First-principles data

Compound; Symmetry; measured; Theory; Remark; Result
AgAsSc2Se2; I-4m2, No. 119; -; DFT-LDA; -; "C13 57.54 GPa; C33 59.62 GPa; C44 6.36 GPa; Poisson's ratio from the Hill-averaged bulk and shear moduli 0.451; longitudinal sound velocity vl (polycrystalline) 3.898 km s⁻¹; polycrystalline transverse sound velocity 1.170 km s⁻¹"
ScMnPb; P63/mmc; -; vdW-DF; -; "electronic density of states near the Fermi level (within about 0.2 eV) 0.947 states/eV per atom; spin polarisation in the vicinity of the Fermi level -55.10 %; maximum site-projected spin moment 3.500 μB"
Cd2OS; Pnma, No. 62; -; GGA-PBEsol; without LO-TO splitting; maximum zone-center phonon frequency (no LO-TO splitting) 491 cm^-1
Ta3Ga; P4/mmm; -; GGA-PBEsol; -; electronic density of states near the Fermi level (within about 0.2 eV) 0.501 states/eV per atom
NbSi2; Cmcm; NbSi2 (P6222): band gap = 0 eV (a metal, no gap); v2-sregTM; -; theoretical E_gap 0.00 eV
GeNbZr; I4/mmm, No. 139; -; PET-OMat-S (machine-learned potential); -; ω_max(Γ) of the simulation cell 288.2 cm^-1
Ag2Ga2SSe3; C2, No. 5; -; DFT-LDA; -; volume per atom 22.6 Å3/atom
AlO6ScY2; C2/m, No. 12; -; DD-r²SCANH; -; theoretical E_gap 6.94 eV